[r2SCAN on r2SCAN+rVV10 geometries] hydroxylated β-Ga2O3(010) at a terminal OH coverage of 5.8 nm⁻² and a bridging OH coverage of 5.8 nm⁻², surface O atom (bonded to 2 Ga, and to Al of the adsorbate; 1.8 Å below the adsorbate-free surface's top heavy atom) beside the adsorbed product of the step O-H* + AlMe2(OiPr) → O-AlMe(OiPr)* + CH4, surface concentration Γ = 0.73 nm⁻² (remark: the product may have lower forms): ground-state partial charge on O from Bader analysis = -1.40 e, atoms-in-molecules (AIM) charge on O with the core vacancy present and its charge counted = -0.82 e
[r2SCAN] CaF2 (#225), boron interstitial migration, path: the lowest for long-range travel, charge -1 (remark: not checked against measurements): diffusion barrier = 1.08 eV
[r2SCAN] amorphous InGaZnO_x (In/Ga/Zn molar ratio 1/3/6), O atom (bonded to 2 Ga and 1 Zn; 2.92 Å from the defect) at an O vacancy (charge 0; the missing O was bonded to 1 Ga and 3 Zn; nearest metals Zn at 1.5 Å, Ga at 2.2 Å, Zn at 2.4 Å, Zn at 2.6 Å and Ga at 3.1 Å) (remark: not checked against measurements; a learned potential made the glass; it may ionize in a larger cell; with the core hole its sign may differ): O 1s XPS binding energy shift (initial-state approximation) referenced to the mean of all O sites in the defect-free film = 0.35 eV, initial-state O 1s core-level shift (CLS) from the same atom's binding energy in the pristine structure = -0.19 eV
[r2SCAN on HSE06 geometries] wurtzite AlN (P63mc), W on Al's site, charge +2, spin 1/2, about Cs symmetry, nucleus: W with 4 N at 1.90 to 1.96 Å, part of the defect and with the most spin (remark: transition-metal guests' couplings missed their lab check; the orbital term is left out, and may be large; the isotropic part lacks core polarization; in a test radical the isotropic part was over 25% off the all-electron value): ¹⁸³W anisotropic HFCC (A∥ − A_iso)/2 = 23.4 MHz